First-principles data

Compound, Symmetry, Case, Functional, Remark, Total spin magnetic moment of the cell [Bohr magnetons], Maximum local spin moment [Bohr magnetons]
cubic Ba2UZnO6, No. 225, "neutral vacant uranium site (Va_U), periodic cell with 40 atoms", r2SCAN meta-GGA, "doubtful: the moment doesn't fit the electron count, so bands are partly filled on this k-mesh", 0.657, 0.054
ferroelectric LiNbO3, R3c, "Te substituting for Li, 1 in 8", HSE06 hybrid DFT, doubtful, 0.250, 0.479
K3GeSe3, C2/m, "neutral F interstitial, 28-atom cell", DFT (PBEsol), -, 1, 0.217
cubic LiTaCoAl, No. 216, "neutral aluminum on the tantalum site (Al_Ta), periodic cell with 32 atoms", DFT-LDA, -, 0.011, 0.001